First-principles data

According to r2SCAN, La14YZr in P4/mmm has an elastic tensor component C$_{11}$ of 43.6 GPa, an elastic tensor component C$_{12}$ of 10.4 GPa, an elastic tensor component C$_{13}$ of 21.8 GPa, an elastic tensor component C$_{33}$ of 32.2 GPa, an elastic tensor component C$_{44}$ of 16.8 GPa and an elastic tensor component C$_{66}$ of 7.0 GPa. At the r2SCAN+U level, Na$_{4}$FeAl$_{3}$O$_{8}$ in P1 shows an electron occupation of the 3d subshell per iron atom of 5.7, a band center ε_3d − E$_{VBM}$ of occupied Fe states of -4.71 eV, an electron occupation of the 3p subshell per aluminum atom of 0.7, a band center ε_3p − E$_{VBM}$ of occupied Al states of -3.00 eV, an electron occupation of the 2p subshell per oxygen atom of 5.3 and a band center ε_2p − E$_{VBM}$ of occupied O states of -2.00 eV. According to r2SCAN, Ca4YAg5 in P4/mmm has an elastic tensor component C$_{11}$ of 64.7 GPa, an elastic tensor component C$_{12}$ of 35.2 GPa, an elastic tensor component C$_{13}$ of 33.6 GPa, an elastic tensor component C$_{33}$ of 65.0 GPa, an elastic tensor component C$_{44}$ of 18.7 GPa and an elastic tensor component C$_{66}$ of 22.2 GPa. At the r2SCAN level, ScHfPt$_{4}$Ge$_{2}$ in Amm2 shows an optical absorption per unit volume of a small spherical particle in water between 400 and 700 nm of 10 μm²/μm³ and an optical absorption per unit volume of a small spherical particle in water between 700 and 1350 nm of 5.1 μm²/μm³.